DFT results

r2SCAN+rVV10 predicts that a Cl atom (bonded to 3 Mo of the surface) of reacted ClF3 (split into Cl (on Mo) and 3 × F (on Mo)) on bare Mo(110) (coverage 0.89 per nm²) (remark: other products may be lower) has a shortest Cl–Mo bond length to the surface of 2.50 Å, a d_max(Cl–Mo_surf) of 2.57 Å and a height relative to the topmost heavy atom of the surface before adsorption of 1.9 Å.